First-principles data

Task: estimate the r2SCAN result for a V_Ge^0 center in wurtzite-stannite Cu2MnGeSe4 (supercell size: 32 atoms).
Answer: net spin moment of the cell 16 μB and largest spin moment on one atom 4.261 μB

Task: estimate the PBEsol result for a Li_i^0 center in Be2HgZnS4 [Cm, No. 8] (supercell size: 32 atoms).
Answer: net spin moment of the cell 0.926 μB and largest spin moment on one atom 0.154 μB

Q: What does SOGGA give for a neutral Rb vacancy in RbClF [I4/mmm] (30-atom cell)?
A: The net spin moment of the cell is 1 μB and the largest spin moment on one atom is 0.071 μB.

Q: What does PBEsol give for a Pb_Na center in RbNaS [P4/nmm, No. 129] (1 of 8 replaced)?
A: The net spin moment of the cell is 0.923 μB and the largest spin moment on one atom is 0.164 μB.